Calculated properties

| Compound | Symmetry | Method | Atomic volume [A^3/atom] |
|---|---|---|---|
| Li2Cd2PAs | R3m, No. 160 | LDA | 18.8 |